Computed values

| Formula | Symmetry | Functional | Re εr at 633 nm wavelength | Imaginary relative permittivity (2nk) at 633 nm |
|---|---|---|---|---|
| ThCo5 | P6/mmm | r2SCAN | -3.4 | 30 |
| V5GeSi2 | I4/mcm | r2SCAN | 0.75 | 21 |
| Hf3CoCu2Al3 | P-62m | r2SCAN | -0.34 | 22 |
| BaCa2LaIn4 | R-3m | r2SCAN | -8.0 | 21 |
| CaRuSb2 | P4/nmm | r2SCAN | -5.7 | 14 |
| ZrCuAs2 | P4/nmm | r2SCAN | 2.8 | 23 |
| YCu5Zn7 | Imm2 | r2SCAN | -15 | 14 |
| In3Ga9Al2 | Immm | r2SCAN | -51 | 30 |